GGA-PBEsol gives ZrO2 with the monoclinic P21/c structure and dual cation substitution by Gd (6.25%) and Ta (6.25%) (zero pressure, one Zr28Gd2Ta2O64 SQS) a mean static permittivity (at fixed strain) of 21.2, a lowest principal static permittivity (at fixed strain) of 17.1, a middle principal static permittivity (at fixed strain) of 22.2 and a highest principal static permittivity (at fixed strain) of 24.2.

r2SCAN+rVV10 gives polar orthorhombic (Pca21) HfO2 with Sn on 6.25% of the cation sites ((111) film at -2% biaxial strain, one quasi-random Hf30Sn2O64 cell) (remark: not checked against measurements) a mean static permittivity (at fixed strain) of 19.6, a static permittivity normal to the film (at fixed strain) of 20.9, a mean optical permittivity of 4.74, a static permittivity along the long axis a (at fixed strain) of 17.6, a static permittivity along b (at fixed strain) of 20.8 and a static permittivity along the polar axis c (at fixed strain) of 20.6.

GGA-PBEsol gives monoclinic (P21/c) HfO2 with La on 3.12% of the cation sites, Al on 3.12% of the cation sites and compensating vacancies on 1.56% of the O sites (stress-free, one quasi-random Hf30LaAlO63 cell) a mean static permittivity (at fixed strain) of 18.9, a lowest principal static permittivity (at fixed strain) of 15.9, a middle principal static permittivity (at fixed strain) of 19.9 and a highest principal static permittivity (at fixed strain) of 20.9.

LDA predicts that perovskite SrTiO3 with 1 Sr replaced by Ba in a supercell of 4 formula units (stress-free, space group Pmm2, pseudocubic axes a ≤ b ≤ c, single domain at 0 K and fixed strain) (remark: the same calculation in r2SCAN+rVV10 missed its lab check; a lower form of the perovskite cell exists; a very soft mode makes the permittivity uncertain along one axis; functionals disagree over twofold along one direction; the cell is polar, so this may be a frozen ferroelectric's response; its symmetry isn't settled; omits the quantum motion that keeps real SrTiO3 non-polar) has a mean static permittivity of 1220, a static permittivity along a of 2990, a static permittivity along b of 333 and a static permittivity along c of 333.

r2SCAN+rVV10 gives polar orthorhombic (Pca21) HfO2 with 25% Zr on the cation sites, the dopants filling adjacent cation planes in turn, normal to the b axis (relaxed lattice, Hf24Zr8O64 simulation cell) a mean static permittivity (at fixed strain) of 21.9, a static permittivity along the long axis a (at fixed strain) of 19.4, a static permittivity along b (at fixed strain) of 23.8 and a static permittivity along the polar axis c (at fixed strain) of 22.5.

GGA-PBEsol gives Hf0.5Zr0.5O2 in the tetragonal P42/nmc structure with Gd replacing 12.5% of the cations, charge-balanced by vacancies on 3.12% of the O sites (coherent with the (111) plane of the polar phase at 0% biaxial strain, in its own most stable orientation, one SQS supercell (Hf14Zr14Gd4O62)) (remark: the same calculation in r2SCAN+rVV10 missed its lab check; the tetragonal cell is distorted, and is tetragonal only on average; nearer to cubic than to tetragonal) a mean static permittivity (at fixed strain) of 33.0, a static permittivity normal to the film (at fixed strain, with its fourfold axis at about 55° to the film's normal) of 28.6, a lowest principal static permittivity (at fixed strain) of 27.9, a middle principal static permittivity (at fixed strain) of 33.4 and a highest principal static permittivity (at fixed strain) of 37.8.

r²SCAN predicts that Sc/P co-doped tetragonal Hf0.5Zr0.5O2 (P42/nmc) with 3.12% Sc and 3.12% P on the cation sites (zero pressure, one Hf15Zr15ScPO64 SQS) (remark: the same calculation in r2SCAN+rVV10 missed its lab check; functionals disagree widely) has a mean static permittivity (at fixed strain) of 95.1, a lowest principal static permittivity (at fixed strain) of 21.1, a middle principal static permittivity (at fixed strain) of 81.8 and a highest principal static permittivity (at fixed strain) of 182.3.

r2SCAN+rVV10 with PBEsol's Born charges and ε∞ gives Ti- and O-deficient SrTiO3 perovskite (1 V_Ti and 2 V_O in 4 formula units) (stress-free P1 cell, most stable ordering found, pseudocubic frame with a ≤ b ≤ c, single-domain state at 0 K, strain held fixed) (remark: this method missed its lab check; functionals disagree on whether it's polar; the cell is polar, so this may be a frozen ferroelectric's response; omits the quantum motion that keeps real SrTiO3 non-polar) a mean static permittivity of 37.5, a static permittivity along a of 30.9, a static permittivity along b of 22.0 and a static permittivity along c of 59.7.

GGA-PBEsol predicts that polar orthorhombic (Pca21) Hf0.5Zr0.5O2 with Ti on 12.5% of the cation sites ((001) film, +2% epitaxial strain, one Hf14Zr14Ti4O64 SQS supercell) (remark: not checked against measurements) has a mean static permittivity (at fixed strain) of 36.2, a static permittivity normal to the film (at fixed strain) of 37.9, a mean optical permittivity of 5.55, a static permittivity along the long axis a (at fixed strain) of 26.6, a static permittivity along b (at fixed strain) of 44.1 and a static permittivity along the polar axis c (at fixed strain) of 37.9.

GGA-PBEsol predicts that monoclinic P21/c HfO2 (coherent with the (001) plane of the polar phase at -2% biaxial strain, in its own most stable orientation) (remark: not checked against measurements) has a mean static permittivity (at fixed strain) of 17.4, a static permittivity normal to the film (at fixed strain, with its long axis along the film's normal and its twofold axis in the film's plane) of 14.9, a mean optical permittivity of 4.99, a lowest principal static permittivity (at fixed strain) of 14.5, a middle principal static permittivity (at fixed strain) of 18.2 and a highest principal static permittivity (at fixed strain) of 19.4.

HSE predicts that ZrO2 (polar orthorhombic Pca2₁) doped with Mg on 3.12% of the cation sublattice and charge-balanced by vacancies on 1.56% of O sites (zero pressure, one Zr31MgO63 SQS) has a mean static permittivity (at fixed strain) of 24.7, a static permittivity along the long axis a (at fixed strain) of 20.7, a static permittivity along b (at fixed strain) of 26.1 and a static permittivity along the polar axis c (at fixed strain) of 27.2.

r2SCAN+rVV10 gives HfO2 (polar orthorhombic Pca2₁) doped with Co on 3.12% of the cation sublattice and charge-balanced by vacancies on 1.56% of O sites (zero pressure, one Hf31CoO63 SQS) a mean static permittivity (at fixed strain) of 20.8, a static permittivity along the long axis a (at fixed strain) of 18.7, a static permittivity along b (at fixed strain) of 22.1 and a static permittivity along the polar axis c (at fixed strain) of 21.7.